Computed values

crystal  case  theory  remark  E^f (q = +1) [eV]
F_O in amorphous Ga-Zn oxide (Ga:Zn = 2:1)  at an O site with original Ga–O bond lengths of 1.89, 1.93 and 1.96 Å, E_F at the CBM, referenced to ½F2 and ½O2  HSE06 (relaxed in HSE06)  a learned potential made the glass; not checked against measurements; one site in one model; includes a lasting rearrangement of the glass  -0.55